Pd3B (P6322, No. 182) | PBEsol | electronic DOS in a window of about ±0.2 eV centered on the Fermi energy: 0.341 states/eV per atom
BaLa2Ru (R3m) | HSE06 | electronic DOS in a window of about ±0.2 eV centered on the Fermi energy: 0.614 states/eV per atom | ⟨vF⟩: 3.022 10⁵ m/s